Calculated properties

Formula; Space group; Case; Method; Remark; Result
Pb2ZrTiO6; R3m; Re on Pb's site, on the 3a site with 9 O neighbours at a mean 2.77 Å; HSE06; this charge state isn't settled; "distance from the Re atom to its nearest neighbour, O (charge -1) 2.02 Å; displacement of the Re atom from the lattice site (charge -1) 1.52 Å; distance from the Re atom to its nearest neighbour, O (charge -3) 2.11 Å; displacement of the Re atom from the lattice site (charge -3) 1.56 Å"
HfZrO4; Cmmm; Re on Zr's site; DD-RSH-CAM; -; "distance from the Re atom to its nearest neighbour, O (charge 0) 2.04 Å; displacement of the Re atom from the lattice site (charge 0) 0.00 Å; distance from the Re atom to its nearest neighbour, O (charge -1) 2.07 Å; displacement of the Re atom from the lattice site (charge -1) 0.00 Å; distance from the Re atom to its nearest neighbour, O (charge -2) 2.11 Å; displacement of the Re atom from the lattice site (charge -2) 0.15 Å"